Calculated properties

Ge3Si13 [Pm], biaxially strained by +0.75% in the (001) plane; Tersoff (force field); E(ε) − E(0): 1.502 meV per atom; ⟨σ∥⟩ (tension positive): 1.545 GPa